DFT results

With hybrid DFT (HSE06), we obtain for Al(NH3)2F3 (C2/m, No. 12) a calculated band gap of 8.16 eV.
With DFT (r2SCAN), we obtain for Sr2CuAu4Ga3 (P-4m2) a calculated band gap of 0.00 eV.
With hybrid DFT (HSE06), we obtain for CaMo6Se4S4 (P1, No. 1) a calculated band gap of 0.00 eV.
With hybrid DFT (HSE06), we obtain for Pd8P2Te (C2/m, No. 12) a calculated band gap of 0.00 eV.
Calculations on C5H10ErNO8 (P21) with hybrid DFT (HSE06) (remark: 4f levels left out) yield a calculated band gap of 6.44 eV.
Calculations on RuPt (R-3m, No. 166) with hybrid DFT (HSE06) yield a calculated band gap of 0.00 eV.
Calculations on RbNiVO4 (R-3, No. 148) with hybrid DFT (HSE06) yield a calculated band gap of 4.17 eV.
With hybrid DFT (HSE06), we obtain for NaTl3Tc2O8 (C2/m, No. 12) a calculated band gap of 1.20 eV.
With hybrid DFT (HSE06), we obtain for Zr(BH4)4 (P-43m, No. 215) a calculated band gap of 6.26 eV.
Calculations on Y4Pt5Cu (C2/m) with DFT (r2SCAN) yield a calculated band gap of 0.00 eV.
With hybrid DFT (HSE06), we obtain for MgCdS2 (P-4m2, No. 115) a calculated band gap of 3.01 eV.
Calculations on Y2Ni4In3 (Cmce) with DFT (r2SCAN) yield a calculated band gap of 0.00 eV.
Calculations on Na2EuSiO4 (I-42m, No. 121) with hybrid DFT (HSE06) yield a calculated band gap of 2.85 eV.
With hybrid DFT (HSE06), we obtain for Na4LiAt5 (R-3m) a calculated band gap of 3.43 eV.
Calculations on ZnNiTi(PO4)3 (R3c) with hybrid DFT (HSE06) yield a calculated band gap of 0.86 eV.
Calculations on NaLiScCl5 (C2/c) with hybrid DFT (HSE06) yield a calculated band gap of 5.26 eV.
With hybrid DFT (HSE06), we obtain for Pb2O3 (R-3) a calculated band gap of 2.65 eV.
With hybrid DFT (HSE06), we obtain for C8H10Br3NO8Pb (P-1, No. 2) a calculated band gap of 3.88 eV.
With hybrid DFT (HSE06), we obtain for MnNbTe5 (Cmcm, No. 63) a calculated band gap of 0.00 eV.
With hybrid DFT (HSE06), we obtain for KAc2NpO6(O2) (P2/m, No. 10) a calculated band gap of 2.41 eV.
Calculations on Mn3IrTe8 (R-3m, No. 166) with hybrid DFT (HSE06) yield a calculated band gap of 0.00 eV.
Calculations on FrRbSeO3 (P-3m1, No. 164) with hybrid DFT (HSE06) yield a calculated band gap of 5.51 eV.
With DFT (r2SCAN), we obtain for CuInHfSe3 (P2_1/m, No. 11) a calculated band gap of 0.68 eV.
With hybrid DFT (HSE06), we obtain for PbYCuO3 (Cmcm, No. 63) a calculated band gap of 2.95 eV.